NbPtSi (001) (space group Pnma), 7.4 Å film
functional: r2SCAN
DOS near EF (about ±0.2 eV): 0.695 states/eV per atom

monoclinic CaGe2O5, K atom occupying a Ca lattice site (K_Ca), 1 in 4
functional: PBEsol+SOC
cell spin magnetic moment: 1 μB
largest on-site spin moment: 0.556 μB
largest orbital moment magnitude on any atom: 0.002 μB

BaSr2CaO4 (space group P4/mmm)
functional: rigid-ion Morse (force field)
remark: doubtful: the cell and its end members may not have kept one structure
ΔH_mix relative to Sr3CaO4 (Pm-3m) and Ba3CaO4 (Pm-3m): 26.97 meV per atom

Sr4Mg3Zn2, (110) film, about 8 Å thick (on the ordered crystal's own axes), with Cd for the outermost Zn
functional: r2SCAN
DOS near EF (about ±0.2 eV): 0.919 states/eV per atom

SrS3 (space group P-421m)
functional: LDA
hole effective mass mh* harmonically averaged over directions: 1.023 m₀

CaMgPt2Al (space group I-4m2)
functional: r2SCAN
theoretical bandgap energy: 0.0 eV

Mg3BN3 (space group P4/mmm), Sb atom occupying a B lattice site (Sb_B), 1 in 8
functional: r2SCAN
remark: doubtful
cell spin magnetic moment: 0.000 μB

Ba6Ni5O15 (space group R32)
functional: HSE06
theoretical width of the largest electronic gap close to EF: 2.492 eV
theoretical energy gap between occupied and unoccupied states: 2.492 eV
largest on-site spin moment: 1.729 μB